First-principles data

a single Ni adatom on free-standing pristine monolayer 1H-WSe2 under 6% biaxial tensile strain (adatom at its binding site) was studied in r2SCAN+rVV10 (remark: this method missed its lab check), where its magnitude of z relative to the sheet midplane equals 0.77 angstrom.

a single W adatom on freestanding graphene with a trivacancy (V3) (adatom at its binding site) was studied in r2SCAN+rVV10 (remark: this method missed its lab check), where its magnitude of z relative to the sheet midplane equals 0.35 angstrom.

single Bi atom on freestanding pristine monolayer 1H-MoSe2 (adatom at its binding site) was studied in r2SCAN+rVV10 (remark: this method missed its lab check), where its magnitude of z relative to the sheet midplane equals 4.66 angstrom.

Within r2SCAN+rVV10, single Cs atom on freestanding monolayer h-BN with a tetravacancy (one N and its three nearest neighbours missing) (at the saddle point for penetration through the sheet) is found to have a magnitude of z relative to the sheet midplane of 0.16 angstrom, a Bader charge on the Cs atom of 0.95 e, a Hirshfeld spin moment of Cs of 0.07 Bohr magnetons, a total spin moment M_tot of 1 Bohr magnetons, a closest Cs–N distance of 2.60 angstrom and a closest Cs–B distance of 2.96 angstrom.

Within r2SCAN+rVV10, one Mo atom on free-standing graphene with a divacancy rebuilt as three pentagons and three heptagons (where it lands) (remark: this method missed its lab check) is found to have a magnitude of z relative to the sheet midplane of 1.80 angstrom.

Within r2SCAN+rVV10, single Cr atom on freestanding pristine monolayer 1H-WSe2 (adatom at its binding site) (remark: this method missed its lab check) is found to have a magnitude of z relative to the sheet midplane of 3.45 angstrom.

Within r2SCAN+rVV10, one Mo atom on free-standing pristine monolayer 1T-SnS2 (at its deepest site) is found to have a magnitude of z relative to the sheet midplane of 0.09 angstrom, a Bader charge on the Mo atom of 1.44 e, a Hirshfeld spin moment of Mo of 1.73 Bohr magnetons, a total spin moment M_tot of 2 Bohr magnetons, a closest Mo–S distance of 2.40 angstrom and a closest Mo–Sn distance of 3.11 angstrom.

one Ta atom on free-standing monolayer 1H-WSe2 with two neighbouring empty Se columns (where it lands) was studied in r2SCAN+rVV10 (remark: this method missed its lab check), where its magnitude of z relative to the sheet midplane equals 1.62 angstrom.

Within r2SCAN+rVV10, one Ru atom on free-standing graphene with a divacancy (where it lands) (remark: this method missed its lab check) is found to have a magnitude of z relative to the sheet midplane of 0.84 angstrom.

Within r2SCAN+rVV10, a lone Au atom on free-standing graphene with a triangular tetravacancy (central C and its three neighbours missing) singly H-terminated at its 6 rim sites (adatom at its binding site) (remark: this method missed its lab check) is found to have a magnitude of z relative to the sheet midplane of 2.39 angstrom.

Within r2SCAN+rVV10, single Pb atom on freestanding monolayer h-BN with a divacancy (adatom at its binding site) (remark: this method missed its lab check) is found to have a magnitude of z relative to the sheet midplane of 1.61 angstrom.

Within r2SCAN+rVV10, single Li atom on freestanding 1H-WSe2 monolayer with two adjacent Se column vacancies (four Se atoms missing) (adatom at its binding site) (remark: this method missed its lab check) is found to have a magnitude of z relative to the sheet midplane of 2.28 angstrom.

Within r2SCAN+rVV10, a single Pd adatom on free-standing pristine monolayer 1H-MoS2 under 4% biaxial tensile strain (at the saddle point for penetration through the sheet) is found to have a magnitude of z relative to the sheet midplane of 1.39 angstrom, a Bader charge on the Pd atom of 0.05 e, a Hirshfeld spin moment of Pd of 0.07 Bohr magnetons, a total spin moment M_tot of 2 Bohr magnetons, a closest Pd–S distance of 2.24 angstrom and a closest Pd–Mo distance of 2.56 angstrom.

Within r2SCAN+rVV10, individual Cu atom on a free-standing graphene membrane with one C vacancy, its 3 undercoordinated neighbours replaced by N (adatom at its binding site) (remark: this method missed its lab check) is found to have a magnitude of z relative to the sheet midplane of 1.27 angstrom.

single Cu atom on unsupported 1H-phase TaS2 monolayer with one Ta atom removed (at the saddle point for penetration through the sheet) was studied in rev-vdW-DF2, where its magnitude of z relative to the sheet midplane equals 1.20 angstrom, its Bader charge on the Cu atom equals 0.43 e, its Hirshfeld spin moment of Cu equals 0.00 Bohr magnetons, its total spin moment M_tot equals 0 Bohr magnetons, its closest Cu–S distance equals 2.19 angstrom and its closest Cu–Ta distance equals 3.03 angstrom.

Within r2SCAN+rVV10, Rh adatom on free-standing h-BN monolayer containing a four-atom nanopore (one N and its three nearest neighbours) with O in place of its 6 rim atoms (adatom at its binding site) (remark: this method missed its lab check) is found to have a magnitude of z relative to the sheet midplane of 1.62 angstrom.

Within r2SCAN+rVV10, isolated V atom on substrate-free 1H-WS2 single layer with a through-thickness S divacancy, one S atom missing from each face at the same lateral site (adatom at its binding site) (remark: this method missed its lab check) is found to have a magnitude of z relative to the sheet midplane of 1.90 angstrom.

one Nb atom on free-standing monolayer h-BN with a six-atom hole (one ring) whose 6 rim atoms each carry one H (where it lands) was studied in r2SCAN+rVV10 (remark: this method missed its lab check), where its magnitude of z relative to the sheet midplane equals 0.20 angstrom.

free-standing monolayer 1H-MoS2 with a 21.8°, S-S-bonded 5-7 tilt boundary and one adsorbed Fe atom (adatom at its binding site) was studied in r2SCAN+rVV10 (remark: this method missed its lab check), where its magnitude of z relative to the sheet midplane equals 0.90 angstrom.

Within r2SCAN+rVV10, one K atom on free-standing pristine monolayer GaS (at the transition state for passing through) is found to have a magnitude of z relative to the sheet midplane of 0.00 angstrom, a Bader charge on the K atom of 0.62 e, a closest K–Ga distance of 2.71 angstrom, a closest K–S distance of 2.94 angstrom and a ΔE_def(sheet) of 1.74 eV.

single Pt atom on freestanding monolayer h-BN with a divacancy (adatom at its binding site) was studied in r2SCAN+rVV10 (remark: this method missed its lab check), where its magnitude of z relative to the sheet midplane equals 0.76 angstrom.

one Sb atom on free-standing monolayer 1H-MoSe2 with a vacancy of one Mo and all its six Se neighbours (where it lands) was studied in r2SCAN+rVV10 (remark: this method missed its lab check), where its magnitude of z relative to the sheet midplane equals 0.00 angstrom.

Within r2SCAN+rVV10, single Na atom on freestanding monolayer h-BN with a divacancy (adatom at its binding site) (remark: this method missed its lab check) is found to have a magnitude of z relative to the sheet midplane of 1.72 angstrom.

Within r2SCAN+rVV10, Al single atom + V_S(top) + V_S(bottom), nearest pair, in free-standing 1T-TiS2 monolayer (adatom at its binding site) (remark: this method missed its lab check) is found to have a magnitude of z relative to the sheet midplane of 2.93 angstrom.